Calculated properties

| Formula | Space group | Method | Computed smallest direct gap [eV] |
|---|---|---|---|
| Zn3SeTe2 | P3m1 | sX-LDA | 1.390 |